DFT results

[r²SCAN] interstitial F in the Σ5 (310)[001] symmetric tilt GB of CaF2-structured NiSi₂, most stable site, solute coverage of 1 atom per 0.92 nm²: shortest F-Si distance from the solute = 1.69 Å, Bader charge of the F solute = -0.92 e, Voronoi volume of the F solute = 14.0 Å³
[r²SCAN] interstitial F at the (011) twin grain boundary in C54-phase TiSi₂, most stable site, one solute atom per 1.13 nm², with a the shortest axis and c the longest: shortest F-Si distance from the solute = 1.81 Å, shortest F-Ti distance from the solute = 2.02 Å, Bader charge of the F solute = -0.95 e, Voronoi volume of the F solute = 11.4 Å³